Simulation summary

- (10-10)-cut slab of B4 (wurtzite, P63mc) AlN with 6 cationic layers and vacuum on both sides, unpassivated slab, 3×2 in-plane supercell, 1 Lu in place of Al per 92 Å², dopants in the outermost cation plane: r2SCAN+rVV10 (remark: not checked against measurements) solution energy (taking up rock-salt LuN and giving off wurtzite AlN) 0.098 eV per Lu, change on doping in the vacuum-level step (face near the dopants minus far face) -0.72 eV
- amorphous InGaZnO4, O atom (bonded to 2 Ga and 1 Zn; 3.02 Å from the defect) at an O vacancy (charge +2; the missing O was bonded to 1 In, 1 Ga and 2 Zn; nearest metals Zn at 1.9 Å, Ga at 2.0 Å, Zn at 2.4 Å, In at 2.5 Å and Ga at 3.2 Å): r²SCAN (remark: not checked against measurements; a learned potential made the glass; without the cell's charged background, about 0.2 eV higher per unit of positive charge; with the core hole its sign may differ) initial-state O 1s binding-energy shift (relative to its element's mean in the defect-free film) 0.15 eV, initial-state O 1s binding-energy shift (relative to the same atom without the defect) 0.03 eV
- a-InGaZnO (In:Ga:Zn = 5:1:6), In atom (bonded to 6 O; to 5 O without the defect; 3.66 Å from the defect) at an O vacancy (charge 0; the missing O was bonded to 4 Zn; nearest metals Zn at 1.5 Å, Zn at 1.6 Å, Zn at 1.7 Å, Zn at 2.9 Å and Zn at 3.2 Å): HSE06 on r2SCAN geometries (remark: such values missed their lab check, which had only other elements; a learned potential made the glass) quadrupole coupling C_Q of ¹¹⁵In 298 MHz
- AlCl3 adsorbed on Al-terminated Al3Ti(110) precovered with 15.0 F per nm², 1.4 nm² cell: r2SCAN+rVV10//rev-vdW-DF2 (remark: the same calculation in rev-vdW-DF2 missed its lab check on clean surfaces; the surface itself rearranges; the layer rearranges into a lower form than its reference; an adsorbed state may be short-lived; may include a further rebuilding of the surface; it binds differently on the clean surface) change in adsorption energy from the clean surface (positive if weaker) 0.91 eV
- amorphous oxide of Ga and Zn in the atomic ratio 2:1, O atom (bonded to 3 Ga; 3.92 Å from the defect) at interstitial H (charge -1; as a hydroxyl; nearest metals Ga at 2.4 Å, Zn at 2.7 Å, Ga at 2.7 Å, Ga at 3.0 Å and Zn at 3.1 Å): r²SCAN (remark: such values missed their lab check; a learned potential made the glass; metals trap two of the electrons) quadrupole coupling C_Q of ¹⁷O 5.85 MHz, field-gradient asymmetry η 0.32
- Se-for-anion substituted Pca21 Hf0.5Zr0.5O2, 3.12% of the anion sites, stress-free, single Hf16Zr16O62Se2 special quasirandom structure, collective polarization reversal through the Pbcm intermediate with oxygen crossing the cation planes: GGA-PBEsol (remark: the same calculation in r2SCAN+rVV10 missed its lab check; real films switch at far lower fields) intrinsic coercive field from the path's steepest slope (forward) 12.2 MV/cm, intrinsic coercive field from the path's steepest slope (backward) 13.3 MV/cm
- Nb2N [P-31m], Ge on N's site, the lowest of the inequivalent sites, rich limits set by the pure elements or spontaneous vacancies, ignoring other compounds: r²SCAN (remark: not checked against measurements) solution energy (Nb-rich, Ge from bulk Ge) 2.28 eV, solution energy (N-rich, Ge from bulk Ge) 5.43 eV
- clean MgO(100) surface, ordered monolayer of the carboxylic acid C5H10O2 (R-COOH → RCOO* + H*, R = butyl, H* on a surface anion): rev-vdW-DF2 (remark: this kind of calculation missed its lab check) packing density with the lowest energy per molecule (out of 3.25, 3.79 and 4.55) 4.55 molecules/nm²
- As–As bonded As dangling bond with two further Ga back-bonds, close to the Al2O3-on-As-terminated GaAs(001) interface, 1.6 Å into the GaAs from interface 2, the lower As-terminated (001) face of GaAs against Al2O3, total charge 0, reaction: As-H + H2O → As-OH + H2: r2SCAN + harmonic transition-state theory (remark: one path at one site in one model; a route with other bond changes is lower; an end point may not be fully relaxed; more than one step, with one saddle converged; a lower spin state wasn't relaxed; only H's modes are counted, with one too many at the saddle; no tunnelling; not checked against measurements) kinetic isotope effect on the reverse rate, hydrogen over deuterium (at 125 °C) 1.5, kinetic isotope effect on the reverse rate, hydrogen over deuterium (at 400 °C) 1.3
- hydroxylated (001) face of anatase-phase TiO2 bearing 4.7 terminal OH groups per square nanometer, Ti atom (in C4H11O3Ti; bonded to 3 O, and to 2 O of the surface) of the adsorbed product of the step O-Ti(OEt)3* + H2O → O-Ti(OH)(OEt)2* + EtOH (earlier: Ti(OEt)4 monomer binds at O-H and loses OEt as EtOH), adsorbed at an areal density of 0.78/nm²: r2SCAN+rVV10 (remark: the real surface's full reconstruction is left out; the product may have lower forms) shortest bond length Ti-O 1.78 Å, longest bond length Ti-O 1.98 Å, shortest bond length Ti-O (to the surface) 1.84 Å, longest bond length Ti-O (to the surface) 2.13 Å, height above the adsorbate-free surface's top heavy atom 0.9 Å
- amorphous SiO2 with 4.1 OH per nm², etch step (*O)2SiF2 + HF(g) + NH3(g) → (*O)SiF3 + *OH + NH3(g) (HF breaking the Si-O back bond, with NH3 as the proton's relay; once the site has reacted with 1 HF), at a site where one Si atom starts bonded to F at 1.57, F at 1.57, O at 1.61, O at 1.61 Å, 1.45 nm² cell: r2SCAN+rVV10 (remark: not checked against measurements; one patch of a glass that a learned potential made; one site of one small amorphous model; the surface is metastable, as it has a lower form) reaction energy (from the separated reactants to the separated products) -0.41 eV, reaction energy (from the separated reactants to the separated products, at the best site found) -0.66 eV, reaction energy (from the separated reactants to the adsorbed products, before desorption) -1.19 eV
- O interstitial in amorphous Ga-Zn-O (Ga:Zn = 5:1), averaged over sites: HSE06 (relaxed in HSE06) + transition-state theory with r2SCAN prefactors (remark: a learned potential made the glass; not checked against measurements; a lower hop is often missed) log10 of the lowest-barrier hop's rate per second (charge -2, the spare oxide ion moves on, at 100 °C) -0.6, log10 of the lowest-barrier hop's rate per second (charge -2, the spare oxide ion moves on, at 250 °C) 3.4, log10 of the lowest-barrier hop's rate per second (charge -2, the spare oxide ion moves on, at 400 °C) 5.6